DFT results

According to LAK, Cr5Al (P4/mmm) (remark: doubtful) has a D(E) averaged from about 0.2 eV below to about 0.2 eV above E_F of 0.139 states/eV per atom, a spin polarization P close to the Fermi level of -53.87 % and a largest on-site spin moment of 2.867 μB.
At the HSE06 level, AlZn3 (Pm-3m) (on the lattice of AlPd3) (remark: without LO-TO splitting) shows a highest phonon wavenumber at q = 0 (without LO–TO splitting) of 259 cm^-1.